According to r2SCAN on r2SCAN+rVV10 geometries, a substrate-free HfO2 film 6 cation layers thick, cut parallel to the (001) plane of the antipolar Pbca crystal (indexed on a 10.0 × 5.2 × 5.0 Å cell, clean surfaces, 1 Si substituting for Hf per 52 Å² cell, dopants in the surface cation layer) (remark: not checked against measurements) has a solution energy with α-cristobalite consumed and monoclinic HfO2 released of -0.197 eV per Si and a dopant-induced shift in the vacuum-level step ΔE_vac (dopant side minus far side) of -1.34 eV.